Calculations on TiW<sub>3</sub>Co<sub>8</sub> (P3m1) (cell parameters taken from TiNb<sub>3</sub>Co<sub>8</sub>) with PBEsol yield a net moment of 0.14 μB/atom.
With MACE-MPA-0 (machine-learned potential), we obtain for Ca<sub>4</sub>Hf<sub>3</sub>O<sub>10</sub> (I4/mmm) a volume of 14.0 Å³/atom.
Calculations on CdCu2O3 (Cmmm) with BLYP (remark: doubtful: it includes the strain energy of another functional's geometry) yield an energy of formation of -0.63 eV/atom.
Calculations on K<sub>3</sub>NaNb<sub>4</sub>O<sub>12</sub> (Im-3m) (-3.6% biaxial strain in (111), no Poisson relaxation) with r2SCAN yield a mean distance to the nearest neighbour of 2.098 Å, a shortest distance from Nb to its first shell of neighbours of 1.944 Å and a longest distance from Nb to its first shell of neighbours of 1.945 Å.
With PET-OMat-S (machine-learned potential), we obtain for PuPt2 (Fd-3m) a shear modulus (Hill average) of 62.37 GPa, a Young's modulus (Hill average) of 164.1 GPa, an elastic constant C11 of 217.1 GPa, an elastic constant C12 of 113.6 GPa, an elastic constant C44 of 70.61 GPa and a Poisson's ratio (Hill average) of 0.315.
Calculations on MoWCu2Rh2 (Imm2) with PBEsol yield an energy of formation of 0.19 eV/atom.
Calculations on Hg<sub>2</sub>Cd<sub>3</sub>Se<sub>4</sub>Te (Imm2) ((100) in-plane biaxial strain of +2%) with Stillinger-Weber (force field) yield an energy relative to the unstrained cell of 6.238 meV/atom and a mean in-plane stress, positive in tension of 1.704 GPa.
With PBEsol, we obtain for Eu<sub>2</sub>H<sub>3</sub>Cl (P-3m1) ((0001) in-plane biaxial strain of +2.4%) a volume of 15.1 Å³/atom.